Compound & Symmetry & Theory & Remark & Result \\
\hline
Ac$_{2}$NTe(1 0 0) slab & P4/nmm & r²SCAN & - & vacuum work function 2.51 eV \\
Ba$_{2}$Ca(BO$_{3}$)$_{2}$ & C2/m & r²SCAN & - & formation energy per atom -3.10 eV per atom \\
Li$_{15}$Mg$_{3}$N$_{7}$ & P3m1 & r²SCAN & - & atomic volume 9.1 Å³ per atom \\
BaMn(SO$_{4}$)$_{2}$(10-12) slab & P321 & r2SCAN+U & - & E$_{surf}$ 0.46 J m-2 \\
Ca$_{3}$N$_{2}$ & C2/m & r²SCAN & - & rigidity modulus 33 GPa; elastic modulus (E) 85 GPa \\
InNHF & P2$_{1}$ & HSE06+D3 & - & formation energy per atom -1.04 eV per atom \\
Zn$_{3}$Ge$_{7}$P$_{6}$ & I-43m & HSE06 & - & magnetic moment 0.00 μB per atom \\
ordered inverse spinel Mg$_{2}$VO$_{4}$ & P4$_{1}$22 & r²SCAN & - & largest local moment 0.78 μ_B; magnetic polarization J 0.16 T; magnetic energy difference ΔE = E$_{other}$ − E$_{FM}$ (lowest-energy other order) 1 meV per magnetic atom \\
Ga$_{3}$AlSbAs$_{3}$ & P3m1 & HSE06 & - & calculated smallest direct gap 0.60 eV; calculated E$_{gap}$ with SO coupling 0.36 eV \\
Ca$_{2}$Y$_{2}$O$_{5}$ & P6$_{3}$mc & r2SCAN+rVV10 & - & bulk modulus B$_{0}$ 120 GPa \\
NaBaInS$_{3}$ & Cmcm & r2SCAN+rVV10 & - & formation energy per atom -1.40 eV per atom \\
Ba$_{3}$In$_{2}$O$_{6}$ & I4/mmm & r²SCAN & no self-trapped carrier was found & stabilization energy due to electron self-trapping 0.00 eV \\
Zn$_{8}$Be$_{8}$Ge$_{15}$WN$_{32}$(1 1 0) slab & P-4 & r²SCAN & - & E$_{surf}$ 1.87 J m-2 \\
PbCu4Au3O12 & P2 & r²SCAN & - & rigidity modulus 48 GPa; elastic modulus (E) 130 GPa \\
Nb$_{2}$S & C2/m & HSE06 & - & calculated band gap 0.00 eV \\
Pb$_{2}$AlNbO$_{6}$(11-23) slab & Fm-3m & r²SCAN & - & E$_{surf}$ 0.99 J m-2 \\